Calculations on the tin-yttrium pair (Sn<sub>Hf</sub>–Y<sub>Hf</sub>) in m-HfO<sub>2</sub> (charge 0, spin 1/2, about C1 symmetry, nucleus: O with 3 Hf at 2.05 to 2.13 Å, 2.74 Å from the atom with the most spin) with PBEsol on HSE06 geometries yield a ¹⁷O hyperfine coupling (A<sub>xx</sub> + A<sub>yy</sub> + A<sub>zz</sub>)/3 of -2.37 MHz, a ¹⁷O anisotropic HFCC A<sub>aniso</sub> (A∥ = A<sub>iso</sub> + 2A_aniso) of -6.26 MHz and a site spin magnetisation (Voronoi-cell integration) of 0.039 electrons.
With r2SCAN on HSE06 geometries, we obtain for Co on Hf's site in HfZrO4 [Pc] (polar orthorhombic phase, Hf and Zr in alternate (001) planes, charge +1, spin 1, about C1 symmetry, nucleus: O with 2 Hf at 2.01 to 2.23 Å and 1 Zr at 2.16 Å, 4.01 Å from the atom with the most spin) (remark: a lower, rearranged state exists; the ground state is unsure; in a test radical the isotropic part was over 25% off the all-electron value) a ¹⁷O hyperfine coupling (A<sub>xx</sub> + A<sub>yy</sub> + A<sub>zz</sub>)/3 of -5.22 MHz and a ¹⁷O anisotropic HFCC A<sub>aniso</sub> (A∥ = A<sub>iso</sub> + 2A_aniso) of -4.49 MHz.
With HSE06, we obtain for the carbon-carbon pair (C<sub>Al</sub>–C<sub>O</sub>) in corundum (Al<sub>2</sub>O<sub>3</sub>) (charge 0, spin 1/2, about C1 symmetry, nucleus: O with 1 C at 1.36 Å and 3 Al at 1.93 to 2.23 Å, 2.36 Å from the atom with the most spin) a ¹⁷O hyperfine coupling (A<sub>xx</sub> + A<sub>yy</sub> + A<sub>zz</sub>)/3 of -15.9 MHz, a ¹⁷O anisotropic HFCC A<sub>aniso</sub> (A∥ = A<sub>iso</sub> + 2A_aniso) of -5.13 MHz, an eQV_zz/h at the ¹⁷O nucleus of -8.80 MHz, an asymmetry parameter η of 0.26, a site spin magnetisation (Voronoi-cell integration) of 0.022 electrons and a s-projected spin magnetization within the atom's PAW sphere of 0.002 electrons.
Calculations on the lanthanum-lanthanum pair (La<sub>Zr</sub>–La<sub>Zr</sub>) in monoclinic ZrO<sub>2</sub> [#14] (charge -1, spin 1/2, about C1 symmetry, nucleus: O with 2 Zr at 2.18 Å and 1 La at 2.54 Å, with the most spin) with DD-PBE0 on HSE06 geometries (remark: this charge is never the stable one) yield a ¹⁷O hyperfine coupling (A<sub>xx</sub> + A<sub>yy</sub> + A<sub>zz</sub>)/3 of -42.4 MHz, a ¹⁷O anisotropic HFCC A<sub>aniso</sub> (A∥ = A<sub>iso</sub> + 2A_aniso) of -120 MHz, an eQV_zz/h at the ¹⁷O nucleus of -14.2 MHz and a site spin magnetisation (Voronoi-cell integration) of 0.808 electrons.
With HSE06, we obtain for a lead atom occupying a silicon lattice site (Pb<sub>Si</sub>) in alpha-quartz SiO<sub>2</sub> (charge -1, spin 1/2, about C1 symmetry, nucleus: O with 2 Si at 1.62 Å, 3.28 Å from the atom with the most spin) a ¹⁷O hyperfine coupling (A<sub>xx</sub> + A<sub>yy</sub> + A<sub>zz</sub>)/3 of -9.02 MHz, a ¹⁷O anisotropic HFCC A<sub>aniso</sub> (A∥ = A<sub>iso</sub> + 2A_aniso) of -1.02 MHz, an eQV_zz/h at the ¹⁷O nucleus of -5.47 MHz, an asymmetry parameter η of 0.26, a site spin magnetisation (Voronoi-cell integration) of 0.015 electrons and a s-projected spin magnetization within the atom's PAW sphere of 0.001 electrons.
Calculations on a hafnium atom occupying a magnesium lattice site (Hf<sub>Mg</sub>) in Mg1 O1 (charge 0, spin 1, about C2h symmetry, nucleus: O with 5 Mg at 2.02 to 2.18 Å and 1 Hf at 2.22 Å, 2.22 Å from the atom with the most spin, mean of 2 alike) with DD-PBE0 on HSE06 geometries yield a ¹⁷O hyperfine coupling (A<sub>xx</sub> + A<sub>yy</sub> + A<sub>zz</sub>)/3 of -6.64 MHz, a ¹⁷O anisotropic HFCC A<sub>aniso</sub> (A∥ = A<sub>iso</sub> + 2A_aniso) of 2.61 MHz, an eQV_zz/h at the ¹⁷O nucleus of 0.51 MHz and a site spin magnetisation (Voronoi-cell integration) of 0.094 electrons.